Computed values

Formula  Symmetry  Functional  Result
TiSn2O6  P42/mnm  DFT-r2SCAN  ρ_calc 6.10 g/cm³; energy relative to competing phases 33 meV/atom; E_coh per atom 5.46 eV per atom
Ti2Mo3  I4/mmm  DFT-r2SCAN  ρ_calc 8.11 g/cm³; energy relative to competing phases 49 meV/atom; E_coh per atom 5.32 eV per atom; Fermi-level density of states 1.28 per eV per atom
Zr2Ti2N3  C2/m  DFT-r2SCAN  ρ_calc 6.17 g/cm³; energy relative to competing phases -19 meV/atom; E_coh per atom 6.78 eV per atom; Fermi-level density of states 0.47 per eV per atom
Ba7Pd5  C2/m  DFT-r2SCAN  ρ_calc 5.61 g/cm³; energy relative to competing phases 38 meV/atom; E_coh per atom 3.38 eV per atom; Fermi-level density of states 0.50 per eV per atom
Ca4MgPb3  Im-3m  DFT-r2SCAN  ρ_calc 5.59 g/cm³; energy relative to competing phases 118 meV/atom; E_coh per atom 2.84 eV per atom; Fermi-level density of states 0.52 per eV per atom
Hf3CuN  Cmcm  DFT-r2SCAN  ρ_calc 12.87 g/cm³; energy relative to competing phases -40 meV/atom; E_coh per atom 6.50 eV per atom; Fermi-level density of states 0.60 per eV per atom
Ag2CdSiTe2Se2  P1  DFT-r2SCAN  ρ_calc 5.60 g/cm³; energy relative to competing phases 47 meV/atom; E_coh per atom 2.96 eV per atom
Ba5Sb2O2  Ima2  DFT-r2SCAN  ρ_calc 5.04 g/cm³; energy relative to competing phases 23 meV/atom; E_coh per atom 4.30 eV per atom
Nb2MoOs  F-43m  DFT-r2SCAN  ρ_calc 12.11 g/cm³; energy relative to competing phases 163 meV/atom; E_coh per atom 6.81 eV per atom; Fermi-level density of states 0.48 per eV per atom
La3Bi3O11  Pn-3  DFT-r2SCAN  ρ_calc 7.96 g/cm³; energy relative to competing phases 92 meV/atom; E_coh per atom 5.13 eV per atom; Fermi-level density of states 0.23 per eV per atom
ScW2Al4  I4/mmm  DFT-r2SCAN  ρ_calc 7.49 g/cm³; energy relative to competing phases 18 meV/atom; E_coh per atom 5.20 eV per atom; Fermi-level density of states 0.41 per eV per atom
CuMg2AlSe4  I-42m  DFT-r2SCAN  ρ_calc 3.95 g/cm³; energy relative to competing phases 18 meV/atom; E_coh per atom 3.72 eV per atom
Ag2CdGeSeS3  Cm  r2SCAN+rVV10  ρ_calc 5.12 g/cm³; energy relative to competing phases 18 meV/atom; E_coh per atom 3.35 eV per atom
TaPt  Pmma  DFT-r2SCAN  ρ_calc 19.24 g/cm³; energy relative to competing phases 22 meV/atom; E_coh per atom 7.49 eV per atom; Fermi-level density of states 0.46 per eV per atom
Ta6MoFe  I4/mmm  revTPSS  ρ_calc 15.70 g/cm³; Fermi-level density of states 0.61 per eV per atom
Sb4SeS2  R-3m  r2SCAN+D4  ρ_calc 5.49 g/cm³; energy relative to competing phases 72 meV/atom; Fermi-level density of states 0.03 per eV per atom